DFT results

Crystal  Symmetry  Method  Result
4H-SiC grown at T = 1400 °C with anion share 1 and doped with Al to 10^17.8 cm^-3  -  Ours   (r2SCAN)  log10 of the holes per cm³ 17.31; log10 of the solubility per cm³ 19.76; supersaturation -1.21 eV
Bi2O13P4  C2/c, monoclinic  DFT-r2SCAN  calculated band gap 5.38 eV
ordered NbGe0.5Si0.5Sb  P-4m2, tetragonal  r2SCAN+rVV10  formation energy -0.44 eV per atom
ThP2S6  P42/m  DFT-r2SCAN  formation energy -1.00 eV per atom